DFT results

Within r2SCAN on HSE06 geometries, Mg on Hf's site next to W on Hf's site in monoclinic HfO2 (P21/c) (charge -1, spin 1/2, about C1 symmetry, nucleus: O with 3 Hf at 2.15 to 2.26 Å and 1 W at 2.17 Å, 2.17 Å from the atom with the most spin) (remark: in a test radical the isotropic part was over 25% off the all-electron value) is found to have an isotropic part of the ¹⁷O hyperfine tensor of -6.76 MHz and an anisotropic ¹⁷O hyperfine coupling constant b (A∥ = a + 2b) of -4.61 MHz.